- Bi₄PO₄Cl [C2/m]: HSE06@PBE computed band gap 0.98 eV
- defect chalcopyrite CdAl2S4 [I-4], +1.2% biaxial strain in the (110) plane: PBE0@PBE computed band gap 4.52 eV; vs measured: unstrained CdAl2S4 (tetragonal, I-4): band gap 4.2 eV (approximate)
- CaHfTa2O8 [P2], -1.6% uniaxial strain along [001]: PBE computed band gap 4.10 eV
- Zn₄SeTe₃ [P-4m2]: HSE06@PBE computed band gap 2.05 eV
- InBN2 [P3m1]: GW (G0W0@PBE) computed band gap 1.57 eV
- In₂Ga₃Al₃N₈ [Pm], (001) in-plane biaxial strain of -2%: HSE06@PBE computed band gap 2.13 eV
- In₃GaAl₂N₆ [P3m1]: PBE0@PBE computed band gap 2.05 eV
- Hg₆TeS₂Se₃ [C2]: mBJ (remark: doubtful: the gap is so narrow that the bands may be crossed or inverted) computed band gap 0.14 eV